Relaxed structures from a DFT study of Si2H6 adsorbed on Ni/Si-terminated NiSi(010) (axes b < a < c)

They can include metastable forms and reference structures, such as a clean host or a free molecule. Learned potentials proposed many of the starting structures, and made any amorphous part.

A slab (H6Ni40Si42), relaxed in rev-vdW-DF2 with the first 32 atoms held:
88
Lattice="11.2008 0 0 -5.6004 10.3126 0 0 0 25" pbc="T T F"
Ni 1.742 0.04 6
Ni 7.342 0.04 6
Si -0.473 0.931 6
Si 5.128 0.931 6
Ni 1.058 2.618 6
Ni 6.659 2.618 6
Si 3.273 3.509 6
Si 8.873 3.509 6
Ni 1.742 5.196 6
Ni 7.343 5.196 6
Si -0.473 6.087 6
Si 5.128 6.087 6
Ni 1.058 7.774 6
Ni 6.659 7.774 6
Si -2.328 8.666 6
Si 3.273 8.666 6
Si 2.328 1.647 7.682
Si 7.928 1.647 7.682
Ni -1.058 2.538 7.682
Ni 4.542 2.538 7.682
Si 0.473 4.225 7.682
Si 6.073 4.225 7.682
Ni -1.742 5.117 7.682
Ni 3.858 5.117 7.682
Si -3.273 6.803 7.682
Si 2.328 6.803 7.682
Ni -1.058 7.695 7.682
Ni 4.542 7.695 7.682
Si 0.473 9.382 7.682
Si 6.073 9.382 7.682
Ni -1.742 10.273 7.682
Ni 3.858 10.273 7.682
Ni 1.744 0.05 9.334
Si -0.469 0.928 9.345
Si 5.147 0.959 9.341
Ni 1.061 2.626 9.345
Si 5.168 6.061 9.34
Si -2.341 8.659 9.345
Si 3.237 8.709 9.318
Ni 7.336 0.075 9.356
Ni 6.664 2.639 9.366
Si 3.277 3.51 9.352
Si 8.855 3.512 9.351
Ni 1.744 5.199 9.351
Ni 7.352 5.202 9.356
Si -0.469 6.107 9.353
Ni 1.053 7.803 9.377
Ni 6.669 7.78 9.363
Ni 4.55 7.727 10.896
Si 2.321 1.644 11.029
Ni -1.072 2.522 10.985
Si 0.454 4.215 11.023
Ni -1.752 5.144 11.033
Ni 3.895 5.103 11.023
Si 2.36 6.779 11.005
Ni -1.085 7.714 11.046
Si 6.088 9.408 11.025
Ni -1.741 10.289 10.961
Si 7.887 1.616 11.112
Ni 4.552 2.544 11.065
Si 6.116 4.184 11.104
Si -3.3 6.769 11.088
Si 0.465 9.418 11.074
Ni 3.868 10.283 11.067
Ni 1.089 7.793 12.53
Ni 1.761 0.092 12.597
Ni 1.034 2.657 12.574
Si 8.884 3.514 12.598
Ni 1.743 5.228 12.555
Si -0.375 6.074 12.647
Si 5.13 6.182 12.588
Ni 6.641 7.845 12.572
Si 3.227 8.592 12.606
Si -0.38 0.902 12.679
Si 5.108 0.904 12.67
Si 3.155 3.478 12.653
Si -2.398 8.673 12.67
Ni 7.29 0.036 12.788
Ni 7.283 5.18 12.782
Ni 6.737 2.591 12.909
H 7.393 5.459 14.406
H 2.007 10.109 14.364
Si 7.371 1.375 14.749
Si 6.569 4.053 14.699
H 5.188 4.436 15.143
H 8.71 1.697 15.337
H 6.406 1.163 15.872
H 7.346 3.768 15.952
